First-principles data

FeCrTa2 (P4/mmm, No. 123) by DFT-HSE06 => total magnetic moment per atom 0.39 Bohr magnetons per atom
FeLiF6 (R-3, No. 148) by PET-OMat-S (machine-learned potential) => V/N 12.4 Å³ per atom
RbGeH2 (C2, No. 5) by r2SCAN+SOC => theoretical band-gap energy 2.32 eV
sodalite-type Mg4P6N12S by DFT-r2SCAN (remark: without LO-TO splitting) => highest optical phonon frequency at Γ 1165 cm-1
yttrium niobate (C2/m, No. 12) by HSE06+BSE => E_b^exc of the direct-exciton ground state 1.136 eV, first bright exciton energy E_X 4.417 eV, index of refraction at 589 nm (excitons included) 2.117
Ga2Mg2S2Se3 (P-3m1, No. 164) by HSE06+D3 (remark: without LO-TO splitting) => highest optical phonon frequency at Γ 455 cm-1
CuIrHf2 (Fm-3m, No. 225), fixed Hf2FeCu cell by DFT-HSE06 (remark: without LO-TO splitting) => highest optical phonon frequency at Γ 155 cm-1
Ga2B3P5 (Imm2, No. 44) by HSEsol => theoretical min. direct gap 0.809 eV